Compound & Space group & System & Method & Remark & Result \\
\hline
Mo & No. 229 & substrate-free layer, 1.42 nm thick, parallel to the (100) plane, 9 monolayers, 300 K, transport along [011] & r²SCAN & not checked against measurements & ballistic conductance per unit width for a Fermi level shift of -0.2 eV 16.1 G₀/nm; ballistic conductance per unit width for a Fermi level shift of -0.1 eV 16.2 G₀/nm; ballistic conductance per unit width for a Fermi level shift of +0.1 eV 18.0 G₀/nm; ballistic conductance per unit width for a Fermi level shift of +0.2 eV 17.3 G₀/nm \\
amorphous In-Ga-Zn oxide (In:Ga:Zn = 1:1:4) & - & O atom (bonded to 2 In and 2 Zn at 1.96 to 2.20 Å), defect-free, quenched sample 4 & HSE06 on r2SCAN geometries & such values missed their lab check; a learned potential made the glass; the sign means little, as η is near 1 & ¹⁷O NMR quadrupolar coupling parameter C_Q -2.62 MHz \\
Cu in place of one Ni atom 1.7 Å below the ferromagnetic Ni(100) surface & - & - & RPBE on rescaled rev-vdW-DF2 geometries & the same calculation in rev-vdW-DF2 missed its lab check on pure metals & ΔE for host + Cu(s) → host with Cu replacing one Ni + Ni(s, ferromagnetic) 0.22 eV; ΔE_seg (this site minus the equivalent site at 5.2 Å depth) 0.06 eV \\
β-Si3N4 & No. 176 & Si antisite on the N site neighboring a vacancy on the N sublattice, on N bonded to 3 Si at 1.74 Å on average and N bonded to 3 Si at 1.74 Å on average, magnetization 0 μB per cell at charge -2 and 1 μB per cell at charge -3 & HSE & - & (2-/3-) level relative to the valence band maximum 5.42 eV; (2-/3-) level's depth below the conduction band minimum 0.35 eV \\
gas-phase dissociative ionization e⁻ + Nb(OMe)3 → Nb(OMe)2⁺ + OCH3 + 2 e⁻ & - & - & ωB97M-V//ωB97X-D3(BJ) & not checked against measurements & thermochemical onset at 0 K 10.74 eV \\
low-cristobalite SiO2(101) carrying 4.9 single (Q³) SiOH groups per 100 Å² & - & reaction O-SiH3* + NH2 → O-SiH2* + NH3 (hydrogen abstraction by a radical; following O-H* + SiH3(NiPr2) → O-SiH3* + HNiPr2; the grafted Si is bonded to one O of the surface), cell area 1.63 nm² & HSE06-D3(BJ)//r2SCAN+rVV10 with a CCSD(T) cluster correction & not checked against measurements & overall reaction energy ΔE (isolated reactants → isolated products) -0.68 eV; ΔE (separated reactants → adsorbed products, before desorption) -1.24 eV; energy change on desorption of the product molecule (adsorbed → gas) 0.56 eV \\
gaseous TiF2(NH2) & - & name: amidodifluorotitanium & binary-encounter-Bethe (BEB) theory on Hartree-Fock orbitals with an ωB97M-V threshold & not checked against measurements; Hartree-Fock's electronic state may differ from DFT's & total electron-impact ionization cross section Q_ion(10 eV) 0.132 Å²; total electron-impact ionization cross section Q_ion(12 eV) 0.329 Å²; total electron-impact ionization cross section Q_ion(15 eV) 0.739 Å²; total electron-impact ionization cross section Q_ion(20 eV) 1.88 Å²; total electron-impact ionization cross section Q_ion(30 eV) 4.11 Å²; total electron-impact ionization cross section Q_ion(50 eV) 6.29 Å² \\
a-InGaZnO (In:Ga:Zn = 1:1:2) & - & H atom (neighbours Zn at 1.66 Å (which has 3 O), Zn at 1.67 Å (3 O); nearest O at 2.69 and 2.73 Å) at an O vacancy holding one H (charge +1; as H on metal; the missing O was bonded to 1 Ga and 2 Zn; nearest metals Zn at 1.7 Å, Zn at 1.8 Å, Ga at 2.6 Å, Zn at 3.1 Å and Ga at 3.2 Å) & LAK on r2SCAN geometries & such values missed their lab check, which had only other elements; a learned potential made the glass & quadrupolar coupling C_Q(²H) 0.063 MHz; asymmetry parameter η of the electric field gradient tensor 0.47 \\
C & Fd-3m & W on C's site, charge +1, 1 unpaired electron, no free-carrier scattering, 1e20 defects/cm³ & r2SCAN + T-matrix and Boltzmann transport & this method missed its lab check on dopants that give free carriers; leaves out scattering by the defect's spin or reorientation; rough, as its electronic state depends on the k-points; the force constants are rough & phonon thermal conductivity k_ph at 300 K for a Casimir length of 20 nm 57.5 W/mK; phonon thermal conductivity k_ph at 300 K for a Casimir length of 100 nm 138 W/mK; phonon thermal conductivity k_ph at 300 K for a Casimir length of 1000 nm 223 W/mK \\
gas-phase ion-pair process e⁻ + Co(OH)2 → Co(OH)⁺ + OH⁻ + e⁻ & - & - & B2GP-PLYP-D3(BJ)//ωB97X-D3(BJ) & not checked against measurements & thermochemical onset at 0 K 10.58 eV \\
TiSi2 (titanium silicide) & No. 70 & C54 phase, lattice parameters b < a < c, loaded normal to the (100) planes, cell laterally clamped & r²SCAN & - & tensile stress (true) at 1.2% extension 3.74 GPa; tensile stress (true) at 3% extension 8.66 GPa; tensile stress (true) at 6% extension 14.9 GPa; tensile stress (true) at 9% extension 19.3 GPa; tensile stress (true) at 10.5% extension 20.7 GPa; tensile stress (true) at 11.2% extension 21.0 GPa \\
perovskite SrTiO3 with 1 Ca substituting for Ti and 1 O vacancy per 4 formula units & - & lowest-energy ordering found, stress-free Cm structure, pseudocubic setting with a ≤ b ≤ c, clamped single-domain response at 0 K & GGA-PBEsol & the same calculation in r2SCAN+rVV10 missed its lab check; the perovskite cell is partly reconstructed; the cell is polar, so this may be a frozen ferroelectric's response; omits the quantum motion that keeps real SrTiO3 non-polar & mean static relative permittivity 40.9; ε_s along a 45.5; static dielectric constant along b 60.9; static relative permittivity along the c axis 16.3 \\
pristine Ru(0001) & - & reaction [C2H5S]* + HfCl4 → Cl* + [C2H5S]HfCl3 at a full inhibitor layer of ethanethiol (bound by EtSH → C2H5S* + ½ H2; 6.3 per nm²), less one molecule per cell,, 10 Pa gas pressure, 1.57 nm² cell & transition-state theory on optB88-vdW//r2SCAN+rVV10 & not checked against measurements; no saddle was found; the products lie above the transition state; with estimated vibrations & log10 γ (γ = reaction probability per collision) at 250 °C -9.7 \\
HfF4(100) slab & - & reaction Hf(HCOO)2* + F* + HCOOH(g) → Hf(HCOO)3* + HF(g) at a top Hf atom (originally bonded to 6 F), 1.52 nm² supercell & HSE06-D3(BJ)//r2SCAN+rVV10 & not checked against measurements & ligand-uptake reaction energy -0.49 eV \\
amorphous Si4O5N2 & - & one Cl2 molecule, at one cell's lowest site, centred 2.89 Å from the nearest atom of the undisturbed glass, closest contact Cl to O 3.02 Å, at rest & r2SCAN+rVV10 & a learned potential made the glass; for the intact gas, which may also react with the glass & molecular Bader charge 0.01 e; separation of the bonded atoms in the molecule 1.981 Å; maximum atomic displacement of the glass 0.09 Å; deformation energy of the glass 0.03 eV \\
the reaction IrHF5* + H* → IrF5* + H2* on Al/Ir-terminated IrAl(110) & - & - & r2SCAN+rVV10//rev-vdW-DF2 & this method puts whole depositions too far uphill & reaction energy with each species adsorbed separately 0.44 eV \\
gas-phase CO⁺ formation via e⁻ + Mo(CO)(N2) → Mo(N2) + CO⁺ + 2e⁻ & - & - & CCSD(T)//ωB97X-D3(BJ) & not checked against measurements; a ground state's spin is unsure; a ligand is only loosely held, with no true bond & thermochemical onset at 0 K 15.01 eV \\
N on O's site in amorphous InGaZnO4 (cooled at 3 K/ps) & - & at an O site originally bonded to Ga at 1.85 Å, Zn at 1.97 Å, Zn at 2.14 Å, In at 2.21 Å, Fermi level at the conduction band minimum, against ½N2 and ½O2 & HISS & a learned potential made the glass; not checked against measurements, and a related check on crystals missed; a single hole may be bound too weakly; one site in one model & ΔE_f (charge 0) 4.82 eV \\
gaseous SeMe & - & - & ωB97M-V//PBE0-D3(BJ) & - & ground-spin-state multiplicity 2 \\
Mg-Ag-Zn compound MgAg2Zn & No. 225 & - & PBEsol + Boltzmann transport with electron-phonon scattering & the same calculation in r2SCAN missed its lab check on Hall coefficients for a constant mean free path & low-field ordinary Hall constant at 295 K (positive if hole-like) 0.283 ×10⁻¹⁰ m³/C; phonon-limited Hall mobility μ_H at 295 K 6.0 cm2/V·s \\
reaction Ti(N(CH3)2)3* → Ti(N(CH3)2)2* + N(CH3)2* on Si-terminated TiSi(210) (axes b < c < a) & - & - & rev-vdW-DF2 & this method missed its lab check & reaction barrier measured from the adsorbed reactant 0.94 eV \\
Ir(111) surface with a 1/4 ML (2×2) oxygen overlayer in fcc hollow sites & - & surface Ir atom (bonded to 9 Ir, and to N of the adsorbate; 1.1 Å below the adsorbate-free surface's top heavy atom) beside intact adsorbed HNMe2, coverage 0.98 × 10¹⁴ cm⁻² & r2SCAN ΔSCF on r2SCAN+rVV10 geometries & its lab check passed, but had no case like this & E_B(Ir 4f7/2) (E_F = 0, calibrated to one experimental line) 60.48 eV; Ir 4f7/2 binding energy shift relative to the substrate peak -0.33 eV; initial-state term of ΔE_B(Ir 4f7/2) relative to the substrate line -0.44 eV; final-state contribution to the Ir 4f7/2 core-level shift relative to the substrate peak 0.11 eV \\
adsorbed CH3 on Pt(111) & - & - & optB88-vdW//rev-vdW-DF2 & the same calculation in rev-vdW-DF2 missed its lab check & adsorption energy E_ads (negative = bound) -2.25 eV; energy of formation from CH4(g) and H2(g) 0.16 eV \\
short-circuited Ru(0001)/wurtzite Al0.67Sc0.33N(0001)/Ru(0001) capacitor & - & 6 cation planes thick, ordered alloy with zigzag chains of the rarer cation, hcp Ru strained to fit the film, abrupt single-domain model, planes counted from the interface that the polarization points away from & r2SCAN+rVV10 & not checked against measurements & LDOS at E_F (cation plane 1) 0.027 per eV per cation; LDOS at E_F (cation plane 2) 0.0027 per eV per cation; LDOS at E_F (cation plane 3) 0.00064 per eV per cation; LDOS at E_F (cation plane 4) 0.0013 per eV per cation; LDOS at E_F (cation plane 5) 0.013 per eV per cation; LDOS at E_F (cation plane 6) 0.050 per eV per cation \\
free-standing (111) slab of polar orthorhombic (Pca21) HfO2 with 5 cation layers & - & spontaneous polarization along c, positive termination takes up 1 OH⁻ and negative termination 1 H⁺, both per 45 Å² & r2SCAN+rVV10 & not checked against measurements; sensitive to the arrangement of H & vacuum level (VL) offset of the +P face with respect to the −P face 0.48 eV; change in ionization potential relative to the bare film (from the bulk VBM, averaged over both surfaces) -0.64 eV \\
gaseous acnac & - & name: the neutral radical of the 4-methylamino-3-penten-2-onato ligand & ωB97M-V without VV10//ωB97X-D3(BJ) & not checked against measurements & orientationally averaged static electronic polarizability 13.9 Å^3 \\
Zr-Al compound ZrAl3 & No. 139 & (103) surface, outer planes as cut: Al/Al/Al/Al at depths of 0.0/0.4/0.8/1.2 Å, number 2 by rising energy of 2 such terminations, which differ deeper down, axes: 4.0 × 4.0 × 17.3 Å & rev-vdW-DF2 & not checked against measurements & surface energy γ (at mid-range chemical potentials) 1.64 J/m²; surface energy γ (Al-poor limit) 1.74 J/m²; surface energy γ (Al-rich limit) 1.53 J/m² \\
the gas-phase ion-pair formation e⁻ + ScCl3(CO) → ScCl2(CO)⁺ + Cl⁻ + e⁻ & - & - & r2SCAN-D4//ωB97X-D3(BJ) & not checked against measurements & thermochemical onset at 0 K 8.31 eV \\
non-crystalline Ga-Zn oxide of metal composition Ga:Zn = 1:1 & - & Zn atom (bonded to 4 O; 3.30 Å from the defect) at interstitial H (charge -1; as H on metal; nearest metals Ga at 1.6 Å, Ga at 2.2 Å, Ga at 3.0 Å, Zn at 3.1 Å and Zn at 3.3 Å) & r²SCAN & not checked against measurements; a learned potential made the glass; usually not the lowest form at this charge; without the cell's charged background, about 0.2 eV higher per unit of positive charge; with the core hole its sign may differ & Zn 1s BE shift (initial state only) vs. mean Zn BE of the defect-free film -0.14 eV; change in the atom's initial-state Zn 1s binding energy on introducing the defect -0.12 eV \\
P_Cu at the (211) twin boundary in θ-CuAl2 & - & Cu substitutional site, 2.8 Å off the boundary plane, 1 solute/0.74 nm² & r²SCAN & not checked against measurements & solute segregation energy, referenced to a substitutional site in bulk CuAl2 (negative values favour segregation) 0.32 eV \\
clean (10-10) face of ZnO in the wurtzite structure & - & etch step CH3Cl(g) → CH3 (on 1 O) + Cl (on 2 Zn) (CH3Cl breaking its C-Cl bond), cell area 1.34 nm² & RPBE//r2SCAN+rVV10 & not checked against measurements & reactant adsorption energy (negative if bound) -0.12 eV; reaction energy from separated reactants to product -0.76 eV \\
CHCNH2 adsorbed on the Ni/Si-terminated NiSi(111) surface & - & - & optB88-vdW//rev-vdW-DF2 & the same calculation in rev-vdW-DF2 missed its lab check on binding energies & ΔG of adsorption at 200 °C and a pressure of 10 Pa, harmonic adsorbate model -1.71 eV; ΔG of adsorption at 300 °C and a pressure of 10 Pa, harmonic adsorbate model -1.42 eV; ΔG of adsorption at 400 °C and a pressure of 10 Pa, harmonic adsorbate model -1.13 eV \\